Calculated properties

- SrZnAsH (R-3m, No. 166): MACE-MPA-0 (machine-learned potential) atomic volume 20.3 Å³ per atom